Simulation summary

Q: What does HSE give for SrMgC4 (C2/m)?
A: The density is 2.853 g/cm³, the mean distance to the nearest neighbour is 1.649 Å, the lattice constant a is 13.69 Å, the lattice constant b is 3.831 Å, the lattice constant c is 7.200 Å and the β of the conventional cell is 99.49 °.

Task: estimate the r²SCAN result for intermetallic MgYCo₄ (F-43m, cubic).
Answer: density 6.718 g/cm³, mean distance to the nearest neighbour 2.621 Å, lattice constant a 7.013 Å and mean distance from Co to its 6 nearest neighbours 2.480 Å

Task: estimate the r²SCAN result for mercury zinc cadmium telluride (Hg₆ZnCdTe₈) (P1, triclinic).
Answer: density 7.204 g/cm³, mean distance to the nearest neighbour 2.784 Å, lattice constant a 7.983 Å, lattice constant b 7.985 Å, lattice constant c 9.211 Å and mean distance from Zn to its 4 nearest neighbours 2.681 Å

Q: What does r²SCAN give for intermetallic Ti₃Pd₂PtIn₃ (P-62m, hexagonal)?
A: The density is 9.403 g/cm³, the mean distance to the nearest neighbour is 2.764 Å, the lattice constant a is 7.633 Å, the lattice constant c is 3.136 Å, the mean distance from Pd to its 11 nearest neighbours is 2.874 Å and the mean distance from Pt to its 11 nearest neighbours is 2.840 Å.